Simulation summary

We ran r2SCAN on Sc2B3N5 [C2] and found that its E_f is -1.46 eV atom⁻¹.